Task: estimate the r2SCAN ΔSCF on r2SCAN+rVV10 geometries result for a C atom (in C13H17HfO; bonded to 3 C and Hf; one of 2 alike) of reacted Hf(MeCp)2Me(OMe) (split into C13H17HfO (on Mo and O) and CH3 (on Mo)) on Mo(110), with half a layer of O in threefold hollows (2×1) (coverage 0.55 per nm²) (remark: not checked against measurements; other products may be lower).
Answer: core-level C 1s binding-energy shift (relative to C bonded to 3 C and Hf in gaseous Hf(MeCp)2Me(OMe), after adding the adsorbate-free surface's work function) 0.06 eV, initial-state part of the C 1s shift (relative to C bonded to 3 C and Hf in gaseous Hf(MeCp)2Me(OMe), after adding the adsorbate-free surface's work function) 1.70 eV and final-state (screening) part of the C 1s shift (relative to C bonded to 3 C and Hf in gaseous Hf(MeCp)2Me(OMe), after adding the adsorbate-free surface's work function) -1.64 eV

Task: estimate the PBEsol ΔSCF on r2SCAN geometries result for C on O's site next to Y on Zr's site in HfZrO4 [Pc] (polar orthorhombic phase, Hf and Zr in alternate (001) planes, charge +1, on the O site with 2 Zr at 2.04 to 2.16 Å and 1 Hf at 2.13 Å, atom: C with 2 O at 1.49 to 1.50 Å, 2 Hf at 2.11 to 2.33 Å and 1 Y at 2.60 Å, part of the defect) (remark: such values missed their lab check).
Answer: C 1s binding energy minus that of carbon substituting for oxygen in charge state -2 4.99 eV

Q: What does r2SCAN ΔSCF on r2SCAN+rVV10 geometries give for a C atom (bonded to O and Co; one of 7 alike) of intact adsorbed Co2(CO)8 on pristine CoSi₂(111) terminated by a complete Si–Co–Si triple layer (coverage 0.91 × 10¹⁴ cm⁻²) (remark: not checked against measurements; at best metastable, as a reacted form is lower)?
A: The core-level C 1s binding-energy shift (relative to C bonded to O and Co in gaseous Co2(CO)8, a mean over 6 such atoms, after adding the adsorbate-free surface's work function) is -1.79 eV, the initial-state part of the C 1s shift (relative to C bonded to O and Co in gaseous Co2(CO)8, a mean over 6 such atoms, after adding the adsorbate-free surface's work function) is 0.49 eV and the final-state (screening) part of the C 1s shift (relative to C bonded to O and Co in gaseous Co2(CO)8, a mean over 6 such atoms, after adding the adsorbate-free surface's work function) is -2.28 eV.

Q: What does HSE06 ΔSCF on r2SCAN+rVV10 geometries give for a C atom (in C5HF6O2; bonded to H and 2 C) of reacted hexafluoroacetylacetone (enol) (split into C5HF6O2 (on Ga and N) and H (on N)) on pristine GaN(10-10) (coverage 1.01 × 10¹⁴ cm⁻²) (remark: not checked against measurements; other products may be lower)?
A: The C 1s XPS chemical shift with respect to gaseous hfacH (C bonded to H and 2 C) is -2.42 eV.

Task: estimate the r2SCAN ΔSCF on r2SCAN+rVV10 geometries result for a C atom (in C2H5; bonded to 2 H and C, and to Al of the surface) of reacted GaEt3 (split into C4H10Ga (on Al) and C2H5 (on Al)) on bare Al(111) (coverage 0.91 per nm²) (remark: not checked against measurements; other products may be lower).
Answer: core-level C 1s binding-energy shift (relative to C bonded to 2 H, C and Ga in gaseous GaEt3, after adding the adsorbate-free surface's work function) -2.27 eV, initial-state part of the C 1s shift (relative to C bonded to 2 H, C and Ga in gaseous GaEt3, after adding the adsorbate-free surface's work function) 0.02 eV and final-state (screening) part of the C 1s shift (relative to C bonded to 2 H, C and Ga in gaseous GaEt3, after adding the adsorbate-free surface's work function) -2.29 eV

Q: What does HSE06 ΔSCF on r2SCAN geometries give for C on B's site next to a vacancy of B in h-BN [P63/mmc] (at the measured lattice, charge -2, atom: C with 3 N at 1.28 to 1.43 Å, part of the defect) (remark: such values missed their lab check)?
A: The C 1s binding energy minus that of carbon substituting for nitrogen in charge state -1 is 6.63 eV.

Task: estimate the HSE06 ΔSCF on r2SCAN+rVV10 geometries result for a C atom (in C9H17N2O3Zr; bonded to H, 2 C and Zr; C-C 1.38 to 1.42 Å, C-Zr 2.53 Å) of the adsorbed product of the step O-Zr(C5H5)(NMe2)2* + O3 → O-Zr(NMe2)2(C5H5O3)* (earlier: ZrCp(NMe2)3 binds at O-H and loses NMe2 as HNMe2) on SiO₂(101) (α-cristobalite, single SiOH: 4.9 nm⁻²) (coverage 0.61 × 10¹⁴ cm⁻²) (remark: not checked against measurements; the product may have lower forms; less sure, as electrons probably drifted into a level that the hole pulls down).
Answer: C 1s ΔBE relative to C bonded to H, 2 C and Zr in gaseous CpZr(NMe2)3 1.31 eV

Task: estimate the r2SCAN ΔSCF on r2SCAN+rVV10 geometries result for a C atom (in CO; bonded to O, and to 3 Pt of the surface) of the adsorbed product of the step CCTBA → CO* + C11H10Co2O5* (CCTBA dissociates at its Co-C bond) on clean Pt(111) (coverage 0.94 × 10¹⁴ cm⁻²) (remark: not checked against measurements; the program warned about the relaxation's electronic state; the product may have lower forms).
Answer: core-level C 1s binding-energy shift (relative to C bonded to O and Co in gaseous CCTBA, a mean over 6 such atoms, after adding the adsorbate-free surface's work function) -1.71 eV, initial-state part of the C 1s shift (relative to C bonded to O and Co in gaseous CCTBA, a mean over 6 such atoms, after adding the adsorbate-free surface's work function) 0.96 eV and final-state (screening) part of the C 1s shift (relative to C bonded to O and Co in gaseous CCTBA, a mean over 6 such atoms, after adding the adsorbate-free surface's work function) -2.67 eV